{"compound": "wolframite-type magnesium molybdate", "system": "Ge_{O} defect (next to 1 Mg and 2 Mo), 1 in every 16 substituted", "method": "HSE", "remark": "doubtful: two programs disagree under PBEsol", "substitution energy [eV]": 5.22}
{"compound": "orthorhombic tungsten diphosphide", "system": "Ag_{W} defect, 8.33% Ag-doped", "method": "GGA-PBEsol", "remark": "doubtful: the average over energy may be far from the value at the Fermi level itself, and can even change the other way", "density of states within about 0.4 eV of the Fermi level [states/eV per atom]": 0.228}
{"compound": "La2Pd2SiAs", "space_group": "P-6m2", "system": "(11-20) surface, 4.3 Å film", "method": "r2SCAN+SOC", "work function [eV]": 3.63}
{"compound": "MgBe2Zn2S5", "space_group": "R3m", "system": "(11-20) surface, 7.3 Å film", "method": "GGA-PBEsol", "calculated smallest direct gap [eV]": 3.056}
{"compound": "Y6Sb5Se", "space_group": "C2/m", "system": "(010) surface, 19.2 Å film", "method": "GGA-PBEsol", "surface energy [J/m2]": 1.19}
{"compound": "CoAg₂CuSn₄", "space_group": "P2/m, no. 10", "method": "DFT-LDA", "density of states within about 0.4 eV of the Fermi level [states/eV per atom]": 0.530}
{"compound": "Sr₂MnO₃F", "space_group": "P4/nmm, no. 129", "system": "(100)-oriented surface, 7.6 Å slab", "method": "HSE12s", "remark": "not the ground state", "calculated band gap [eV]": 2.41}
{"compound": "Ti₂SbS", "space_group": "R3m, no. 160", "system": "V_{Sb}[0] defect, periodic cell with 52 atoms", "method": "HSE", "density of states within about 0.4 eV of the Fermi level [states/eV per atom]": 0.497}